First-principles data

## a-SiOₓ (x = 1.5, Si44O66 model), reaction Si-Si + HF → Si-F + H-Si of one molecule with one Si-Si bond, at one 2.37 Å bond picked for a low product, with the attacked Si bonded to 3 O and 1 Si, and the leaving Si to 2 O and 2 Si at angles of 99°, 109° and 117° to the bond
r²SCAN+rVV10 results
remark: not checked against measurements; the glass is a bond-switching model
pre-reactive complex energy relative to the separated reactants (free molecule and empty glass): -0.34 eV

## amorphous phase of In-Ga-Zn-O with 2:1:2 cation stoichiometry, O atom (bonded to 1 In, 1 Ga and 1 Zn at 1.83 to 2.28 Å), defect-free, quenched sample 4
HSE06 on r²SCAN geometries results
remark: such values missed their lab check; a learned potential made the glass
electric quadrupole coupling constant C_Q of the O-17 nucleus: 4.81 MHz

## SiHCH3 adsorbed on Si-terminated TaSi2(10-12)
optB88-vdW//rev-vdW-DF2 results
remark: the same calculation in rev-vdW-DF2 missed its lab check; the surface itself rearranges
formation energy relative to CH4(g), SiH4(g) and H2(g): -0.71 eV

## bare TiN(100), H2O adsorbed on a full inhibitor layer of aniline (bound by aniline → C6H6N* + ½ H2; 4.5 per nm²), 1.78 nm² cell
transition-state theory on rev-vdW-DF2//r²SCAN+rVV10 results
remark: r2SCAN+rVV10 missed its lab check on layers' densities and losses
Arrhenius activation energy of molecular desorption at 250 °C: 1.05 eV
150 °C rate constant for desorption as the intact molecule, as log10(k/s⁻¹): 4.5
250 °C rate constant for desorption as the intact molecule, as log10(k/s⁻¹): 6.9
350 °C rate constant for desorption as the intact molecule, as log10(k/s⁻¹): 8.5
450 °C rate constant for desorption as the intact molecule, as log10(k/s⁻¹): 9.7

## amorphous In-Ga-Zn oxide (In:Ga:Zn = 4:2:3), O atom (neighbours In at 2.05 Å (which has 5 O), In at 2.10 Å (5 O), In at 2.11 Å (6 O)), defect-free, quenched sample 2, 1 eV broadening, energy scale calibrated to ZnO's measured peak
LAK with a full core hole on r²SCAN geometries results
remark: not checked against measurements; a learned potential made the glass
X-ray absorption cross-section σ at O K-edge peak 1 of 2: 1.01 Mb
X-ray absorption cross-section σ at the 2nd of 2 O K-edge peaks: 0.68 Mb

## ZB AlN containing 25% zinc and 12.5% vanadium (cation basis), stress-free, one quasi-random Al30Zn12V6N48 cell
PBEsol results
remark: not checked against measurements
unit-cell parameter a: 4.432 Å

## hydroxylated α-Al2O3 substrate, (0001) face, bridging OH site density 15.3 nm⁻², reaction O-H* + O-Mg(C5H5)* → (O)2Mg* + CpH (later ligand exchange; following O-H* + MgCp2 → O-Mg(C5H5)* + CpH; the grafted Mg is bonded to one O and two OH of the surface), 1.37 nm² cell
HSE06-D3(BJ)//r²SCAN+rVV10 results
remark: r2SCAN+rVV10 missed its lab check on barriers
E_a: 0.88 eV
backward barrier from the adsorbed products: 0.14 eV
overall energy barrier including desorption (largest rise from any state to a later one): 1.65 eV

## dehydrated amorphous SiO2 with strained, exposed Si sites and 1.4 free OH/nm², Cl atom (in Cl5Si2; bonded to Si; one of 5 alike) of reacted Si2Cl6 (split into Cl5Si2 (on O) and Cl (on Si)), coverage 0.69 per nm²
r²SCAN ΔSCF on r²SCAN+rVV10 geometries results
remark: not checked against measurements; one small patch, and a learned potential made the glass; the surface is metastable, as it has a lower form; other products may be lower
Cl 2p3/2 XPS chemical shift referenced to the Cl atom bonded to Si in the free Si2Cl6 molecule: -0.57 eV
initial-state component of the Cl 2p3/2 binding energy shift with respect to Cl bound to Si in gaseous Si2Cl6: 0.06 eV
final-state component ΔE_final of the Cl 2p3/2 shift from Cl bonded to Si in Si2Cl6 gas: -0.63 eV

## gaseous WPhF5⁺, doublet, rearranged, cation of: pentafluoro(phenyl)tungsten
ωB97X-D3(BJ) results
stockholder (Hirshfeld) charge on W: 1.06 e
lowest F Hirshfeld atomic charge: -0.11 e
maximum F partial atomic charge (Hirshfeld): 0.01 e
Hirshfeld spin population on the W atom: 0.78
lowest Hirshfeld atomic spin density among the F atoms: 0.01
highest Hirshfeld-partitioned spin population at a single F center: 0.08

## gas-phase dissociative electron attachment e⁻ + SiH3(CH2Ph) → SiH2(CH2Ph)⁻ + H
ωB97M-V//ωB97X-D3(BJ) results
remark: not checked against measurements
thermodynamic threshold (T = 0 K): 2.41 eV

## gaseous Sn(SiH3), name: (silyl)tin
ωB97X-D3(BJ) results
stockholder (Hirshfeld) charge on Sn: 0.14 e
silyl group charge (Hirshfeld): -0.14 e
Hirshfeld spin population on the Sn atom: 0.90
integrated Hirshfeld spin density on the silyl group: 0.10

## HBr adspecies on the Si termination of tetragonal MoSi2(112)
optB88-vdW//rev-vdW-DF2 results
remark: the same calculation in rev-vdW-DF2 missed its lab check on binding energies
adsorption free energy in the harmonic approximation at 200 °C and 10 Pa: 0.67 eV
adsorption free energy in the harmonic approximation at 300 °C and 10 Pa: 0.87 eV
adsorption free energy in the harmonic approximation at 400 °C and 10 Pa: 1.07 eV

## amorphous InGaZnO4, O atom (bonded to 2 In and 1 Zn; 2.97 Å from the defect) at interstitial H (charge +1; as a hydroxyl; nearest metals Zn at 2.3 Å, In at 2.5 Å, In at 2.6 Å, Ga at 2.8 Å and Zn at 3.0 Å)
r²SCAN results
remark: not checked against measurements; a learned potential made the glass; without the cell's charged background, about 0.2 eV higher per unit of positive charge; with the core hole its sign may differ
ΔE_B(O 1s, initial state) with respect to the pristine-film O average: -0.23 eV
initial-state chemical shift of the O 1s XPS binding energy from the same atom's defect-free value: 0.05 eV

## Si(OH)3-SiH3 + CH3CO3H reaction (aqueous Si-Si oxidation, cluster model of Si), 3 further explicit waters, etchant at 1 mol/L, multistep oxidation
LC-ωPBE-D3(BJ)/SMD//B3LYP-D4 results
remark: this method missed its lab check
ΔG_RC relative to isolated reactants (T = 25 °C): 15.6 kJ mol⁻¹
G(TS1) − G(separated reactants) for Si–O formation at 25 °C: 86.6 kJ mol⁻¹
G(adduct intermediate) − G(separated reactants) at 25 °C: 68.6 kJ mol⁻¹
TS2 free energy at 25 °C referenced to infinitely separated reactants (Si-O bond making, Si-Si and O-O bond breaking): 92.2 kJ mol⁻¹
G(product complex) − G(separated reactants) at 25 °C: -529.5 kJ mol⁻¹

## a free-standing (100) film of 10 cation layers cut from α-PbO2-type (Pbcn) SnO2, indexed on a 4.7 × 5.7 × 5.2 Å cell, bare
r²SCAN+rVV10 results
remark: not checked against measurements
mean metal–ligand bond distance ⟨d⟩ in metal layer 1 numbered from the surface and averaged over the two faces: 2.023 Å
mean metal–ligand bond distance ⟨d⟩ in metal layer 2 numbered from the surface and averaged over the two faces: 2.060 Å
mean metal–ligand bond distance ⟨d⟩ in metal layer 3 numbered from the surface and averaged over the two faces: 2.065 Å
mean metal–ligand bond distance ⟨d⟩ in metal layer 4 numbered from the surface and averaged over the two faces: 2.065 Å
mean metal–ligand bond distance ⟨d⟩ in metal layer 5 numbered from the surface and averaged over the two faces: 2.065 Å

## α-germanium, F in an interstitial position complexed with Al at a substitutional site, at the measured lattice, charge -2, atom: F with 1 Al at 1.80 Å, part of the defect
HSE06 ΔSCF on r²SCAN geometries results
remark: such values missed their lab check, which had only other elements; one k-point can split like atoms by about 0.3 eV
F 1s XPS chemical shift vs. interstitial F (q = -1): 1.18 eV

## TeOF⁺ formation from gas-phase TeOF2 (e⁻ + TeOF2 → TeOF⁺ + F + 2e⁻)
ωB97M-V//ωB97X-D3(BJ) results
remark: not checked against measurements
thermodynamic threshold (T = 0 K): 13.53 eV

## dipolar dissociation (DD) channel e⁻ + Ge(O)H → O⁻ + [GeH]⁺ + e⁻ (gas phase)
ωB97M-V//ωB97X-D3(BJ) results
remark: not checked against measurements
thermodynamic threshold (T = 0 K): 10.64 eV

## hexagonal gallium nitride, Sr substituting for Ga, charge -1, no free-carrier scattering, averaged over directions
r²SCAN + T-matrix and Boltzmann transport results
remark: this method missed its lab check on dopants that give free carriers; the defect's scattering is probably a little low
defect density required to reduce the lattice thermal conductivity by 10% at 300 K: 3.4e+18 cm⁻³
defect density required to reduce the lattice thermal conductivity by 50% at 300 K: 6.1e+19 cm⁻³

## gaseous TiF4(NMe3), name: tetrafluoro(trimethylamine)titanium
ωB97M-V//ωB97X-D3(BJ) results
weight of N-centered 2p orbitals in the vertical-ionization hole orbital: 55 %
weight of H-centered 1s orbitals in the vertical-ionization hole orbital: 20 %
weight of C-centered 2p orbitals in the vertical-ionization hole orbital: 10 %
weight of F-centered 2p orbitals in the vertical-ionization hole orbital: 6 %
root-mean-square radius of the orbital emptied on vertical ionisation: 1.7 Å

## gaseous CF3OCH3, name: methyl trifluoromethyl ether
ωB97M-V//ωB97X-D3(BJ) results
O 2p component of the MO hosting the attached electron after dissociation of the anion: 53 %
C 2p component of the MO hosting the attached electron after dissociation of the anion: 34 %
F 2p component of the MO hosting the attached electron after dissociation of the anion: 12 %
rms radius of the added electron's orbital after fragmentation of the anion: 2.1 Å

## Se + Rh system (two neutral atoms in free space), lowest electronic state found
scalar-relativistic r²SCAN results
energy separation of the two lowest-lying electronic configurations found at an internuclear distance of 1.2 Å: 0.64 eV
energy separation of the two lowest-lying electronic configurations found at an internuclear distance of 1.3 Å: 0.23 eV
energy separation of the two lowest-lying electronic configurations found at an internuclear distance of 1.4 Å: 0.01 eV
energy separation of the two lowest-lying electronic configurations found at an internuclear distance of 1.5 Å: 0.05 eV
energy separation of the two lowest-lying electronic configurations found at an internuclear distance of 1.8 Å: 0.23 eV
energy separation of the two lowest-lying electronic configurations found at an internuclear distance of 2 Å: 0.16 eV

## gas-phase dissociative ionization e⁻ + Ru(CO)3(PMe3) → Ru(CO)2(PMe3)⁺ + CO + 2 e⁻
PBE0-D3(BJ)//ωB97X-D3(BJ) results
remark: not checked against measurements
thermodynamic threshold (T = 0 K): 8.26 eV

## Ta(NH3)I3 adsorbed on the nitrogen-terminated (10-11) face of epsilon-phase TaN
r²SCAN+rVV10//rev-vdW-DF2 results
remark: the same calculation in rev-vdW-DF2 missed its lab check; some starts fell apart, so it may be short-lived
formation energy relative to Ta(s), HI(g), NH3(g) and H2(g): -7.93 eV

## monoclinic (P21/c) Hf0.5Zr0.5O2 with Y on 6.25% of the cation sites, Ge on 3.12% of the cation sites and compensating vacancies on 1.56% of the O sites, stress-free, one quasi-random Zr15Hf14Y2GeO63 cell
r²SCAN+rVV10 results
effective coordination number of yttrium: 6.6
average bond length of Y: 2.255 Å
effective coordination number of hafnium: 6.6
average bond length of Hf: 2.123 Å
effective coordination number of zirconium: 6.6
average bond length of Zr: 2.138 Å

## Si–N bond cleavage by F⁻ in the silicon nitride cluster model Si(NHSiH3)3-NH2 in aqueous solution, 3 further explicit waters, etchant at 1 mol/L, associative path
ωB97M-V/SMD//B3LYP-D4 results
remark: this method missed its lab check; ωB97M-V's Si-N barriers are far below those from measured etch rates
Gibbs energy of activation at 25 °C taken as the largest increase from the reactants or any preceding minimum: 59.9 kJ mol⁻¹
log10 of the pseudo-first-order Eyring rate constant per bond in s⁻¹ at 25 °C and 1 mol/L etchant: 2.3
base-10 logarithm of the second-order rate constant per bond in L/(mol·s) from the Eyring equation at 25 °C and infinite dilution: 2.3

## aqueous cleavage of the Si-H bond of Si(SiH3)(NH2)(OH)-H (a cluster model of silicon with nitrogen) by HF2⁻, 3 further explicit waters, etchant at 1 mol/L, associative path
r²SCAN-D4/SMD//B3LYP-D4 results
remark: this method missed its lab check; the change with temperature is unreliable; probably overstates the barrier, as another protonated group would leave first
log10 of the pseudo-first-order Eyring rate constant per bond in s⁻¹ at 80 °C and 1 mol/L etchant: 1.4

## one Mo adatom at the triangular-microfaceted B step of the Al(111) surface
PBEsol results
remark: the adatom is metastable, as it's lower once it enters or rearranges the surface; functionals disagree on its spin
total-energy difference, adatom at the base of the step minus adatom on the terrace: -1.570 eV

## amorphous In-Ga-Zn oxide (In:Ga:Zn = 1:2:1), O atom (bonded to 3 In; 3.07 Å from the defect) at an O vacancy holding one H (charge +1; as H on metal; the missing O was bonded to 1 In and 2 Ga; nearest metals Ga at 1.9 Å, In at 2.0 Å, Ga at 2.9 Å, In at 3.1 Å and Zn at 3.3 Å)
HSE06 on r²SCAN geometries results
remark: such values missed their lab check; a learned potential made the glass; includes a lasting rearrangement of the glass
electric quadrupole coupling constant C_Q of the O-17 nucleus: 6.22 MHz

## monoclinic zirconia (space group P2_1/c), Hg substituting for Zr, net spin 0 μB at charge +2 and 1 μB at charge +1
HSE06 results
mass-weighted lattice relaxation ΔQ between the +2 and +1 charge states: 2.88 amu^½ Å
largest single-atom relaxation between charge states +2 and +1: 0.17 Å

## Lu3Ni7B2 (space group P63/mmc), r2SCAN structure
r²SCAN results
ρ₀λ product along a (constant mean free path approximation): 23.8 ×10⁻¹⁶ Ω m²
product of bulk resistivity and electron mean free path for current along c, with constant mean free path: 12.3 ×10⁻¹⁶ Ω m²
ρ·λ (constant-MFP model, with ρ taken as 3/Tr σ): 18.1 ×10⁻¹⁶ Ω m²

## gas-phase dissociation Rh(MeCp)(C4H6)⁺ → Rh(C4H6) + MeCp⁺, ligand: butadiene
ωB97M-V//ωB97X-D3(BJ) results
remark: not checked against measurements; a ground state's spin is unsure
reaction energy for dissociation at 0 K: 5.56 eV